First-principles data

Formula, Symmetry, System, Theory, Density of states within about 0.4 eV of the Fermi level [states/eV per atom]
BaAg6P2, P4/mmm, -, PBEsol, 0.284
TaNbMoMn, P4mm, "Fe substituting for Mn, 1 in 8", PBEsol, 0.688